DFT results

We ran r²SCAN on SrMgAgSn2 [I-4m2] (+3% uniaxial strain along [001], other dimensions held) and found that its lowest optical phonon at the zone centre (negative if imaginary) is 43.58 cm⁻¹.
When orthorhombic Co₅Si [No. 65] is calculated with PET-OMat-S (machine-learned potential), the lowest optical phonon at the zone centre (negative if imaginary) is 153.0 cm⁻¹.
When rhombohedral Ge₃InGaTe₆ [No. 160] (at the lattice parameters of Ge₃BiGaTe₆) is calculated with rVV10, the lowest optical phonon at the zone centre (negative if imaginary) is 16.62 cm⁻¹.
We ran vdW-DF2 on wurtzite InN (uniaxial [112̄0] strain of -1.6%) and found that its lowest optical phonon at the zone centre (negative if imaginary) is 81.95 cm⁻¹.
When Na2ScGaS4 [I-4] is calculated with r²SCAN+D3(BJ), the lowest optical phonon at the zone centre (negative if imaginary) is 94.64 cm⁻¹, the mean electronic relative permittivity is 4.216, the long-wavelength refractive index (mean over directions) is 2.053 and the birefringence (extraordinary less ordinary index) is -0.036.
We ran PET-MAD-S 1.6 (machine-learned potential) on φ-In₂Ag [No. 140] (ε_biax = -2% in the (001) plane) and found that its lowest optical phonon at the zone centre (negative if imaginary) is 35.48 cm⁻¹.
When Cu3AsTe4 [P-43m] (at 0.5 GPa) is calculated with HSE06, the lowest optical phonon at the zone centre (negative if imaginary) is 45.98 cm⁻¹.
We ran PET-MAD-S 1.6 (machine-learned potential) on tetragonal GaPt₂Zr₂Sb [No. 122] (P = 1 GPa) and found that its lowest optical phonon at the zone centre (negative if imaginary) is 92.96 cm⁻¹.
When TiPH [F-43m] is calculated with rVV10, the lowest optical phonon at the zone centre (negative if imaginary) is -446.8 cm⁻¹.
We ran PBEsol on monoclinic Mo₅Sc [No. 12] (P = 6 GPa) and found that its lowest optical phonon at the zone centre (negative if imaginary) is 155.1 cm⁻¹.
We ran PET-MAD-S 1.6 (machine-learned potential) on trigonal Nb₆CN₅ [No. 162] and found that its lowest optical phonon at the zone centre (negative if imaginary) is 173.5 cm⁻¹.
When TaB [Cmcm] is calculated with HSEsol, the lowest optical phonon at the zone centre (negative if imaginary) is 169.1 cm⁻¹.
We ran PET-OMat-S (machine-learned potential) on rhombohedral ordered Hg₀.₇₅Mg₀.₂₅Se [No. 160] and found that its lowest optical phonon at the zone centre (negative if imaginary) is 20.17 cm⁻¹.
We ran r²SCAN on La2CoSn [R3m] and found that its lowest optical phonon at the zone centre (negative if imaginary) is 81.25 cm⁻¹.
When trigonal Mg₂K₂Si₂O₇ [No. 162] (P = 4.5 GPa) is calculated with r²SCAN, the lowest optical phonon at the zone centre (negative if imaginary) is 150.8 cm⁻¹.
When monoclinic PS [No. 15] is calculated with HSE06+D3, the lowest optical phonon at the zone centre (negative if imaginary) is 18.57 cm⁻¹.
When Li3InAl2S6 [I-4] is calculated with PBEsol, the lowest optical phonon at the zone centre (negative if imaginary) is 58.03 cm⁻¹, the mean electronic relative permittivity is 4.663, the long-wavelength refractive index (mean over directions) is 2.159 and the birefringence (extraordinary less ordinary index) is 0.053.
When orthorhombic ordered In₀.₄Ga₀.₄Al₀.₂As [No. 44] is calculated with PBEsol, the lowest optical phonon at the zone centre (negative if imaginary) is 48.08 cm⁻¹.
We ran PBEsol on Ba2AgAsO6 [I4/m] and found that its lowest optical phonon at the zone centre (negative if imaginary) is 109.7 cm⁻¹.
When Mg2ZnSeTe2 [I-4m2] is calculated with PET-MAD-S 1.6 (machine-learned potential), the lowest optical phonon at the zone centre (negative if imaginary) is 56.86 cm⁻¹.
When triclinic SbBr₃ [No. 2] is calculated with r²SCAN+D3(BJ), the lowest optical phonon at the zone centre (negative if imaginary) is 39.66 cm⁻¹.
We ran r²SCAN on trigonal MoCaAsO₆ [No. 149] and found that its lowest optical phonon at the zone centre (negative if imaginary) is 123.4 cm⁻¹.
When In4Ga3P3As4 [R3m] (-1.5% uniaxial strain along [0001]) is calculated with PET-OMat-S (machine-learned potential), the lowest optical phonon at the zone centre (negative if imaginary) is 28.02 cm⁻¹.
When tetragonal Co₆NbHfSc₄ [No. 139] is calculated with r²SCAN, the lowest optical phonon at the zone centre (negative if imaginary) is 93.08 cm⁻¹.
When orthorhombic Ga₂CaSe₂Te₂ [No. 66] is calculated with PBEsol, the lowest optical phonon at the zone centre (negative if imaginary) is 36.73 cm⁻¹.
We ran MACE-MPA-0 (machine-learned potential) on orthorhombic ZnCu₂SiS₂Se₂ [No. 42] and found that its lowest optical phonon at the zone centre (negative if imaginary) is 68.79 cm⁻¹.
We ran PBEsol on monoclinic HfZnIn₂N₄ [No. 6] and found that its lowest optical phonon at the zone centre (negative if imaginary) is 78.11 cm⁻¹.
When orthorhombic AgSbS [No. 31] is calculated with PBEsol, the lowest optical phonon at the zone centre (negative if imaginary) is 34.37 cm⁻¹.
When monoclinic Zn₃MgHg₂S₆ [No. 8] (+6.75% shear deformation between [001] and [010]) is calculated with PET-OMat-S (machine-learned potential), the lowest optical phonon at the zone centre (negative if imaginary) is 22.18 cm⁻¹.
We ran r²SCAN+D3(BJ)-ATM on rhombohedral YAsO₃ [No. 160] and found that its lowest optical phonon at the zone centre (negative if imaginary) is 143.9 cm⁻¹, its mean electronic relative permittivity is 3.248, its long-wavelength refractive index (mean over directions) is 1.802 and its birefringence (extraordinary less ordinary index) is -0.081.
When monoclinic GeSbF₅ [No. 15] is calculated with r²SCAN, the lowest optical phonon at the zone centre (negative if imaginary) is -302.6 cm⁻¹, the mean electronic relative permittivity is 3.143 and the long-wavelength refractive index (mean over directions) is 1.773.
We ran PBEsol on hexagonal Rh₃Ru₃MoTa [No. 187] and found that its lowest optical phonon at the zone centre (negative if imaginary) is 111.6 cm⁻¹, its resistivity from phonons at 300 K (in the basal plane) is 19.90 μΩ cm, its resistivity from phonons at 300 K (along c) is 22.98 μΩ cm, its electron-phonon coupling constant λ is 0.433 and its electrons' mean free path at 300 K is 6.056 nm.